DFT results

| crystal | space group | case | method | remark | result |
|---|---|---|---|---|---|
| Li2MnTeO6 | C2 | neutral O vacancy (site 2 of 3), 30-atom cell | HSE06 hybrid DFT | doubtful: the cell isn't fully relaxed | calculated largest energy gap near the Fermi level 1.950 eV; calculated energy gap between occupied and unoccupied states 1.950 eV; total magnetic moment per cell 9 Bohr magnetons; maximum local spin moment 2.726 Bohr magnetons |
| Mg3PdGa2Al3 (10-10) surface | P-62m | film 11.9 angstroms in thickness | rev-vdW-DF2 | doubtful | workfunction 4.2 eV |
| BaYMn4P4 | P4/mmm | Se on the P site (Se_P) (4-fold site), sublattice concentration 1/16 | r2SCAN meta-GGA | - | DOS near EF (about ±0.4 eV) 0.478 states/eV per atom; spin polarization P close to the Fermi level 10.74 %; total magnetic moment per cell 35.38 Bohr magnetons; maximum local spin moment 2.648 Bohr magnetons |
| ZrSnS4 | - | 2D sheet | HSE06 hybrid DFT | - | electron affinity 6.1 eV |
| Ti3In | Pm-3n | neutral Ti antisite on the In site (Ti_In), indium-rich, 32 atoms/cell | HSE06 hybrid DFT | doubtful: it includes the strain energy of another functional's geometry | defect formation enthalpy ΔHf 0.8 eV |
| Na2CdSiSeS3 | Cm | - | DFT (PBEsol) | - | ΔE_mix vs. I-42m Na2CdSiSe4 and I-42m Na2CdSiS4 2.655 meV atom⁻¹; hole eff. mass (directional harmonic avg.) 0.908 m₀ |
| In2Ga2STe3 (11-20) surface | R3m | film 6.2 angstroms in thickness | DFT (PBEsol) | - | E_vac − E_VBM 4.7 eV |
| Pt4Ni5 | - | (100) film, about 8 Å thick ({110} on the underlying cubic axes), with Fe for the outermost Ni | PBEsol+DMFT | - | calculated band gap Eg 0.0 eV |
| CaYPd6 | P-6m2 | neutral H in an interstitial position (H_i), 24-atom supercell | SOGGA | - | DOS near EF (about ±0.4 eV) 0.731 states/eV per atom |
| MnNi5Ga2 | Fmmm | - | DFT (PBEsol) | - | a 5.247 Å; lattice parameter b 5.248 Å; cell parameter along the c axis 13.18 Å; crystal density 8.928 g/cm^3; ⟨dNN⟩ 2.469 Å; average bond length from Ga to its 12 closest atoms 2.523 Å |
| Cu4ScInAl2Se8 | Amm2 | - | r2SCAN meta-GGA | - | average electron effective mass 0.16 m₀ |
| Ta3Pd | Pm-3n | neutral Pd antisite on the Ta site (Pd_Ta), 32-atom supercell | r2SCAN meta-GGA | - | DOS near EF (about ±0.4 eV) 0.853 states/eV per atom |
| NiSnO3 | R-3 | - | WC | - | maximum local spin moment 1.565 Bohr magnetons |
| AlGaPSb | Pm | - | PBEsol+D3(BJ) | - | ΔE_mix vs. Pmn21 Ga2PSb and Pmn21 Al2PSb 2.662 meV atom⁻¹ |
| LiC2HO2 (010) surface | P-1 | film 14.1 angstroms in thickness | HSE06@PBE | - | E_vac − E_VBM 7.3 eV |
| Ru3CuAl6 | Amm2 | (010) surface, 8.7 Å film | MACE-MPA-0 (machine-learned potential) | - | γ_surf 1.5 J/m² |
| Na2MnTeO6 | R3 | Se on the O site (Se_O) (3-fold site), sublattice concentration 1/24 | r²SCAN+rVV10 | - | total magnetic moment per cell 12 Bohr magnetons; maximum local spin moment 2.672 Bohr magnetons |
| PtAgCu2 | I4/mmm | Au on the Cu site (Au_Cu), sublattice concentration 1/16 | PET-OMat-S (machine-learned potential) | - | substitution energy E_sub 0.3 eV |
| Y2ScRh3 | Cmmm | - | DFT (PBEsol) | without LO-TO splitting | highest phonon wavenumber at q = 0 (without LO–TO splitting) 238 cm⁻¹ |
| Mg4YPt5 (110) surface | P4/mmm | film 9.4 angstroms in thickness | MACE-MPA-0 (machine-learned potential) | - | γ_surf 0.9 J/m² |
| Ca2CdAsSb (100) surface | Cmc21 | film 4.4 angstroms in thickness | WC | - | E_vac − E_VBM 3.4 eV |
| CaS2C2O6F6 | R-3 | 2D sheet, 1-layer | DFT-LDA | - | electron affinity 1.1 eV |
| Ti6In2N | - | (111) thin film, thickness: approx. 10 Å, indexing: ordered cell, substitution: Sc for outermost In | DFT (PBEsol) | - | DOS near EF (about ±0.2 eV) 1.453 states/eV per atom; spin polarization P close to the Fermi level 16.70 %; maximum local spin moment 0.282 Bohr magnetons |
| In2GaNSb2 (11-20) surface | P3m1 | film 4.1 angstroms in thickness | HSE06 hybrid DFT | - | calculated band gap Eg 2.1 eV |
| C15 TaV2 | - | Cd on the vanadium site (Cd_V), sublattice concentration 1/16 | MS-B86bl | - | DOS near EF (about ±0.4 eV) 0.909 states/eV per atom |
| PuCo2 | Fd-3m | Ru on the Co site (Ru_Co), 6.25% Ru substitution | DFT (PBEsol) | doubtful | a 6.952 Å; average of the 6 shortest interatomic distances from the doping site 2.529 Å; ΔV_atom/V_atom 1.341 % |
| Zr2TiTe6 | - | neutral Zr antisite on the Te site (Zr_Te) (next to 2 Ti and 1 Zr) in a sheet, 27-atom supercell | r2SCAN meta-GGA | - | DOS near EF (about ±0.4 eV) 0.528 states/eV per atom |
| Li3Hg2In3S8 | P-4 | - | r2SCAN meta-GGA | - | formation energy -0.9 eV atom⁻¹ |
| In2AuCoSb2 (11-20) surface | R-3m | film 8.9 angstroms in thickness | HSE06 hybrid DFT | doubtful: it includes the strain energy of another functional's geometry | γ_surf 0.7 J/m² |
| MgPSe3 | R-3 | sheet, 1 layer | MVS | - | average electron effective mass 0.44 m₀ |
| Li4BaBi2 (10-10) surface | R-3m | film 5.6 angstroms in thickness | HSE06 hybrid DFT | doubtful: the cells may differ in a second way, such as a distortion that only some of them made, so their differences needn't come from the stated change | calculated direct band gap 0.938 eV |
| AgCl | - | (001) film, about 8 Å thick | BLYP | - | E_vac − E_VBM 5.2 eV |